{"formula": "LiSrLa3ZnSb2O12", "sg": "P21", "xc": "r²SCAN", "volumetric mass density [g/cm^3]": 6.55, "formation energy ΔEcp relative to the most competing phases [meV/atom]": 1, "E_coh [eV/atom]": 5.50}